Simulation summary

Formula	Case	Functional	Remark	Shortest Cl–Pt distance between the molecule and the surface (Cl in the molecule, Pt in the surface) [Å]	Shortest Hf–Pt distance between the molecule and the surface (Hf in the molecule, Pt in the surface) [Å]	Height of the precursor Hf atom above the topmost heavy atom of the undisturbed layer [Å]	Bader charge of the adsorbate [e]
clean Pt(111)	HfCl4 adsorbed on a full inhibitor layer of bis(dimethylamino)dimethylsilane (bound by SiMe2(NMe2)2 → SiC6H17N2* + ½ H2; 1.2 per nm²), less one molecule per cell,, 1.67 nm² supercell	r2SCAN+rVV10	a better pose may have been missed	2.41	2.70	-2.4	-0.01